Computed values

We ran DFT (PBE) on GeSiCSn in Pmm2 and found that its longest Ge bond length in the first coordination shell is 2.727 Å.

When SnGeSi4O12 in C2 ((001) biaxial strain, ε = -1.6%) is calculated with DFT (PBEsol), the longest Ge bond length in the first coordination shell is 1.742 Å and the ε_zz (z normal to the (001) plane) is 0.608 %.

We ran r2SCAN meta-GGA on V3GeN in Cmcm (at a pressure of 7.5 GPa) and found that its longest Ge bond length in the first coordination shell is 2.531 Å and its volume strain ε_V is -3.346 %.

When Co3Pd2Ge2Si3 in Cmmm (at a pressure of 4 GPa) is calculated with DFT (PBEsol), the longest Ge bond length in the first coordination shell is 2.628 Å and the volume strain ε_V is -4.216 %.

We ran r2SCAN meta-GGA on ZrSi2-type hafnium digermanide and found that its longest Ge bond length in the first coordination shell is 2.864 Å.

When PtPd3SiGe3 in Pm ((001) biaxial strain, ε = +1%) is calculated with DFT (PBE), the longest Ge bond length in the first coordination shell is 3.024 Å and the ε_zz (z normal to the (001) plane) is -1.056 %.

We ran DFT (PBEsol) on ordered Ge0.5Si0.5O2 in C2221 ((001) biaxial strain, ε = +3%) and found that its longest Ge bond length in the first coordination shell is 1.746 Å and its ε_zz (z normal to the (001) plane) is -0.267 %.

We ran DFT (PBEsol) on Ti3MoSi3Ge in Pmm2 and found that its longest Ge bond length in the first coordination shell is 2.909 Å.

When Ge3SiO8 in C2/m (+2% uniaxial strain along [001]) is calculated with r2SCAN meta-GGA, the longest Ge bond length in the first coordination shell is 1.929 Å and the mean strain normal to the load axis is -0.621 %.

When Co8SiGe3 in Imm2 (at 16 GPa) is calculated with DFT (PBEsol), the longest Ge bond length in the first coordination shell is 2.536 Å and the volume strain ε_V is -5.737 %.

When ordered Sn0.5Ge0.5HfO4 in Cmm2 (at a pressure of 4 GPa) is calculated with DFT (PBE), the longest Ge bond length in the first coordination shell is 1.942 Å and the volume strain ε_V is -1.908 %.

We ran DFT (PBEsol) on ordered Ge1.5Si1.5N4 in C2 (uniaxial strain ∥ [001]: -1%) and found that its longest Ge bond length in the first coordination shell is 1.862 Å and its mean strain normal to the load axis is 0.353 %.